compound	symmetry	functional	result
BaPd5In2	Immm	r²SCAN	enthalpy of formation -0.5 eV/atom
Na3Sc2PaSe6	C2/m	r²SCAN	distance between the nearest scandium and selenium atoms 2.76 Å; distance between the nearest protactinium and selenium atoms 2.87 Å; distance between the nearest sodium and selenium atoms 2.93 Å
Ga1 Pd2 Y6	Immm	r²SCAN	enthalpy of formation -0.6 eV/atom
Cs2AgI	Cmcm	r2SCAN+rVV10	closest Ag–Ag contact distance 2.88 Å; distance between the nearest cesium and silver atoms 3.61 Å; distance between the nearest cesium and iodine atoms 3.74 Å
Al1 Au2 Ge1 La1	P4/nmm	r²SCAN	modulus of the aluminum nuclear quadrupole coupling e²Qq/h 3.15 MHz; maximum aluminum nuclear quadrupole resonance (NQR) frequency 0.946 MHz; electric field gradient V_zz at Ge 3.64 ×10²¹ V/m²; asymmetry parameter of the electric field gradient at Ge 0.00; modulus of the germanium nuclear quadrupole coupling e²Qq/h 17.2 MHz; maximum germanium nuclear quadrupole resonance (NQR) frequency 2.87 MHz
C1 S3 Sc8 Se3	R-3m	r²SCAN	density of states at the Fermi energy 0.53 per eV per atom
Cs2Li2PaSe4	C2/m	r2SCAN+rVV10	electron effective mass m* 7.60 m_e
Rb3Dy2YS6	C2/m	r2SCAN+rVV10 shifted to the HSE06 gap	RI (λ = 589 nm, ⊥ ab plane) 2.17; RI at 589 nm (along a) 2.28; refractive index n_b at 589 nm 2.28